DFT results

NaBTiO$_4$ (I$\bar{4}$), $\mathrm{Cd_{B}}$ center, 1 out of 5
functional: DFT (r2SCAN)
substitutional energy: 6.43 eV